We ran HSE06 hybrid DFT on xenotime-type dysprosium arsenate (remark: 4f levels left out) and found that its calculated smallest direct gap is 6.08 eV.